Computed values

Q: What does r²SCAN+rVV10 give for the band of the O-H stretch of weakly hydrogen-bonded OH bonded to Si (2 modes per cell) at the reacting site after the step O-HfCl3* + O → O-HfOCl2* + Cl (earlier: HfCl4 binds at O-H and loses Cl as HCl) on hydroxylated α-cristobalite SiO2(101) (single silanols, 4.9 OH/nm²) (cell area 1.6 nm²) (remark: such values missed their lab check in r2SCAN+rVV10; the product may have lower forms)?
A: The lower end of the band's harmonic frequency range is 3756 cm^-1 and the upper end of the band's harmonic frequency range is 3779 cm^-1.